Computed values

- adsorbate-free Ni(111) surface, ordered monolayer of the alkyne C14H26 (R-C≡CH → RCC* + ½ H2, R = dodecyl), 5.5 molecules per nm², 2 per cell: rev-vdW-DF2 (remark: not checked against measurements; uncertain by about 0.2 μB) change in slab spin moment due to the molecular overlayer (ferromagnetic state) -1.2 μB per molecule